Simulation summary

compound  space group  system  experiment  functional  remark  result
L12 Rh$_3$Ta  -  -  -  WC  -  electronic DOS in a window of about ±0.2 eV centered on the Fermi energy 0.543 states/eV per atom; average Fermi velocity 5.235 10⁵ m/s
SmCo3B  Pm-3m  on the lattice of SmRh3B  -  r²SCAN  -  electronic DOS in a window of about ±0.2 eV centered on the Fermi energy 2.859 states/eV per atom; spin polarization near E$_F$ 20.01 %; maximum site-projected spin moment 4.977 μ_B
PdSc$_2$Zr  P4/mmm  +1% (001) biaxial strain  -  HSE12s  doubtful: the average over energy may be far from the value at the Fermi level itself, and can even change the other way  electronic DOS in a window of about ±0.2 eV centered on the Fermi energy 0.843 states/eV per atom
D022 Ni$_3$V  I4/mmm  -  -  r²SCAN-L  -  electronic DOS in a window of about ±0.2 eV centered on the Fermi energy 0.651 states/eV per atom; average Fermi velocity 2.775 10⁵ m/s
Ca$_2$IrO$_6$Ru  C2/m  -  -  r²SCAN+SOC  -  electronic DOS in a window of about ±0.2 eV centered on the Fermi energy 0.379 states/eV per atom; maximum site-projected spin moment 1.408 μ_B; magnitude of the largest atomic orbital magnetic moment 0.152 μ_B
NpCuPO  P4/nmm  +1.6% uniaxial strain along [001]  -  r²SCAN  -  electronic DOS in a window of about ±0.2 eV centered on the Fermi energy 0.910 states/eV per atom; spin polarization near E$_F$ 92.26 %; maximum site-projected spin moment 3.238 μ_B
Hf$_2$S$_4$Se$_2$W  P3m1  -  -  r²SCAN  -  electronic DOS in a window of about ±0.2 eV centered on the Fermi energy 0.205 states/eV per atom
AlAu$_3$  I4/mmm  -  -  r²SCAN  -  electronic DOS in a window of about ±0.2 eV centered on the Fermi energy 0.296 states/eV per atom; average Fermi velocity 10.46 10⁵ m/s
AlAsPTl  I4$_1$md  -  -  r²SCAN  -  electronic DOS in a window of about ±0.2 eV centered on the Fermi energy 0.362 states/eV per atom
kotulskite (PdTe)  -  strained +1.12% in shear between [0001] and [1$\bar{1}$00]  -  mBEEF  -  electronic DOS in a window of about ±0.2 eV centered on the Fermi energy 0.500 states/eV per atom; average Fermi velocity 6.062 10⁵ m/s
GaMo  Pm$\bar{3}$m  -  -  GGA-PBEsol  -  electronic DOS in a window of about ±0.2 eV centered on the Fermi energy 0.905 states/eV per atom; average Fermi velocity 5.448 10⁵ m/s; relative energy E$_{rel}$ (reference: I41/amd structure) 17.99 meV/atom
CoIr$_4$Mo$_3$  Cmm2  -  -  GGA-PBEsol  -  electronic DOS in a window of about ±0.2 eV centered on the Fermi energy 1.030 states/eV per atom; G$_H$ 147.4 GPa; E$_{VRH}$ 383.7 GPa; polycrystalline Poisson's ratio ν (Hill average) 0.301; speed of sound (longitudinal, polycrystalline) 5.611 km s⁻¹; polycrystalline shear wave velocity 2.993 km s⁻¹
HfCr4Al3  P4/mmm  -  -  HSE06  doubtful: it relaxed to a cell whose proportions differ from the given one's by over 8%  electronic DOS in a window of about ±0.2 eV centered on the Fermi energy 0.281 states/eV per atom; spin polarization near E$_F$ -51.17 %; maximum site-projected spin moment 3.434 μ_B
IrNbSi  P$\bar{6}$2m  at the lattice parameters of MoIrSi  -  OFR2  -  electronic DOS in a window of about ±0.2 eV centered on the Fermi energy 0.907 states/eV per atom
Cu$_2$Ga$_2$Sn  P$\bar{3}$m1  at the lattice parameters of Rh$_2$Ga$_2$Sn  -  SG4  -  electronic DOS in a window of about ±0.2 eV centered on the Fermi energy 0.343 states/eV per atom
CoGeNi$_3$Si$_3$  R3  +1.5% (0001) biaxial strain  -  GGA-PBEsol  -  electronic DOS in a window of about ±0.2 eV centered on the Fermi energy 0.366 states/eV per atom; strain energy 4.534 meV/atom; average in-plane stress (tensile positive) 4.253 GPa
InPt$_3$  I4/mmm  uniaxially strained by +1.6% along [110]  -  r²SCAN+D3(BJ)-ATM+SOC  -  electronic DOS in a window of about ±0.2 eV centered on the Fermi energy 0.770 states/eV per atom; average Fermi velocity 3.200 10⁵ m/s
GeO$_4$Ru  Cmmm  at the lattice parameters of RuWO$_4$  -  r²SCAN  -  electronic DOS in a window of about ±0.2 eV centered on the Fermi energy 0.592 states/eV per atom
Mg$_2$Ni$_2$Si$_3$  C2/m  -  -  GGA-PBEsol  -  electronic DOS in a window of about ±0.2 eV centered on the Fermi energy 0.298 states/eV per atom
Mg$_4$NiSc$_5$  P4/mmm  +2% [001] uniaxial strain, lateral dimensions fixed  -  r²SCAN+rVV10  -  electronic DOS in a window of about ±0.2 eV centered on the Fermi energy 0.851 states/eV per atom; strain energy 1.913 meV/atom; uniaxial stress (+ tensile, − compressive) 1.392 GPa
Ta2CoCu  I4/mmm  -  -  GGA-PBEsol  -  electronic DOS in a window of about ±0.2 eV centered on the Fermi energy 0.861 states/eV per atom; G$_H$ 57.72 GPa; E$_{VRH}$ 158.8 GPa; elastic stiffness c11 243.4 GPa; elastic stiffness c12 221.9 GPa; elastic stiffness c13 171.8 GPa
Ge$_2$NbTaZr$_2$  Immm  -  -  r²SCAN  doubtful: the average over energy may be far from the value at the Fermi level itself, and can even change the other way  electronic DOS in a window of about ±0.2 eV centered on the Fermi energy 0.449 states/eV per atom
Ti3S4SeTe  P3m1  -  -  rev-vdW-DF2  -  electronic DOS in a window of about ±0.2 eV centered on the Fermi energy 0.347 states/eV per atom
Al$_3$Ir$_2$RuSc$_3$  P$\bar{6}$2m  -  -  LAK  doubtful  electronic DOS in a window of about ±0.2 eV centered on the Fermi energy 0.720 states/eV per atom
Cu$_2$In$_2$SbSn  R3m  at the lattice parameters of Au$_2$In$_2$SnSb  -  r²SCAN+rVV10  doubtful  electronic DOS in a window of about ±0.2 eV centered on the Fermi energy 0.368 states/eV per atom
Co$_3$Cu  P$\bar{6}$m2  +1.6% (0001) biaxial strain, out-of-plane dimension fixed  -  LDA  -  electronic DOS in a window of about ±0.2 eV centered on the Fermi energy 1.015 states/eV per atom; average Fermi velocity 2.689 10⁵ m/s; spin polarization near E$_F$ -62.57 %; maximum site-projected spin moment 1.583 μ_B
hexagonal SnTi$_3$  -  -  -  r²SCAN  -  electronic DOS in a window of about ±0.2 eV centered on the Fermi energy 1.007 states/eV per atom
L12 Fe3Ga  Pm-3m  +1.5% uniaxial strain along [111], other dimensions held  unstrained Fe3Ga (Fm-3m): ordered moment = 1.5 μB (for Fe, 298 K, site A)  LDA  -  electronic DOS in a window of about ±0.2 eV centered on the Fermi energy 0.721 states/eV per atom; average Fermi velocity 2.574 10⁵ m/s; spin polarization near E$_F$ 6.80 %; maximum site-projected spin moment 2.214 μ_B; strain energy 2.868 meV/atom; uniaxial stress (+ tensile, − compressive) 5.557 GPa
GaTiZnZr  I$\bar{4}$m2  -  -  r²SCAN  -  electronic DOS in a window of about ±0.2 eV centered on the Fermi energy 0.756 states/eV per atom; average Fermi velocity 3.273 10⁵ m/s
MoNiRu$_5$Ti  Pmm2  at the lattice parameters of TiMoNiAl$_5$  -  GGA-PBEsol  -  electronic DOS in a window of about ±0.2 eV centered on the Fermi energy 0.960 states/eV per atom
TaTi$_2$  Fd$\bar{3}$m  -  -  LDA  -  electronic DOS in a window of about ±0.2 eV centered on the Fermi energy 2.113 states/eV per atom; maximum site-projected spin moment 0.000 μ_B
Hf2Zr4CoSn2  Amm2  -  -  HSE06  -  electronic DOS in a window of about ±0.2 eV centered on the Fermi energy 0.553 states/eV per atom